First-principles data

hexagonal LiMg6Ga3 in P63mc | r2SCAN meta-GGA | calculated bandgap 0.00 eV